C16H18FNO2 in C2 by r²SCAN+rVV10 -> C 2p orbital occupancy per atom 2.8, centre of gravity of the occupied C 2p states with respect to the top of the valence band -4.60 eV, H 1s orbital occupancy per atom 0.7, centre of gravity of the occupied H 1s states with respect to the top of the valence band -5.61 eV, O 2p orbital occupancy per atom 4.7, centre of gravity of the occupied O 2p states with respect to the top of the valence band -2.78 eV
Ge₂ON₂ in Cmc2₁, No. 36 by r2SCAN meta-GGA -> Ge 4s orbital occupancy per atom 0.7, centre of gravity of the occupied Ge 4s states with respect to the top of the valence band -9.48 eV, Ge 4p orbital occupancy per atom 1.1, centre of gravity of the occupied Ge 4p states with respect to the top of the valence band -4.41 eV, O 2p orbital occupancy per atom 5.0, centre of gravity of the occupied O 2p states with respect to the top of the valence band -2.80 eV
CaPb₃I₈ in R3̄m, No. 166 by r²SCAN+rVV10 -> Pb 6s orbital occupancy per atom 2.0, centre of gravity of the occupied Pb 6s states with respect to the top of the valence band -6.87 eV, Pb 6p orbital occupancy per atom 1.6, I 5p orbital occupancy per atom 5.4, centre of gravity of the occupied I 5p states with respect to the top of the valence band -1.58 eV
Cs2TlPb2F7 in C2/m by r2SCAN meta-GGA -> Cs 5p orbital occupancy per atom 5.9, centre of gravity of the occupied Cs 5p states with respect to the top of the valence band -7.38 eV, Tl 6s orbital occupancy per atom 1.9, centre of gravity of the occupied Tl 6s states with respect to the top of the valence band -3.74 eV, Tl 6p orbital occupancy per atom 0.4, centre of gravity of the occupied Tl 6p states with respect to the top of the valence band -3.78 eV
BaSrPd₄Sn₂ in P6̄m2, No. 187 by r2SCAN meta-GGA -> Ba 5p orbital occupancy per atom 6.0, Ba 5p-band center vs. EF (occupied states) -13.87 eV, Pd 4d orbital occupancy per atom 9.5, Pd 4d-band center vs. EF (occupied states) -2.96 eV, Sn 5s orbital occupancy per atom 1.5, Sn 5s-band center vs. EF (occupied states) -7.77 eV
Sc₆P₃TeS₂ in C2/m, No. 12 by r2SCAN meta-GGA -> Te 5p orbital occupancy per atom 4.6, Te 5p-band center vs. EF (occupied states) -4.21 eV, S 3p orbital occupancy per atom 4.9, S 3p-band center vs. EF (occupied states) -4.94 eV
PrCo2Ge2 in I4/mmm by r2SCAN meta-GGA -> Ge 4p orbital occupancy per atom 3.0, Ge 4p-band center vs. EF (occupied states) -3.27 eV
Ca₂IrSi in Amm2, No. 38 by r2SCAN meta-GGA -> Ir 5d orbital occupancy per atom 8.5, Ir 5d-band center vs. EF (occupied states) -2.55 eV, Si 3p orbital occupancy per atom 3.5, Si 3p-band center vs. EF (occupied states) -2.93 eV
C₂₆H₃₄I₂N₆Ni in P1̄, No. 2 by r²SCAN+rVV10 -> C 2p orbital occupancy per atom 2.9, centre of gravity of the occupied C 2p states with respect to the top of the valence band -5.78 eV, I 5p orbital occupancy per atom 5.4, centre of gravity of the occupied I 5p states with respect to the top of the valence band -1.82 eV
Nb6HI11 in Pccn by r²SCAN+rVV10 -> Nb 4d orbital occupancy per atom 4.3, centre of gravity of the occupied Nb 4d states with respect to the top of the valence band -1.88 eV, H 1s orbital occupancy per atom 1.0, centre of gravity of the occupied H 1s states with respect to the top of the valence band -7.18 eV, I 5p orbital occupancy per atom 5.2, centre of gravity of the occupied I 5p states with respect to the top of the valence band -3.12 eV
Fr₂TeS₂ in Cmc2₁, No. 36 by r²SCAN+rVV10 -> Te 5s orbital occupancy per atom 1.8, centre of gravity of the occupied Te 5s states with respect to the top of the valence band -11.21 eV, Te 5p orbital occupancy per atom 3.9, S 3p orbital occupancy per atom 4.9, centre of gravity of the occupied S 3p states with respect to the top of the valence band -2.01 eV
HfFe₄Sn in F4̄3m, No. 216 by r2SCAN meta-GGA -> Sn 5p orbital occupancy per atom 3.3, Sn 5p-band center vs. EF (occupied states) -3.70 eV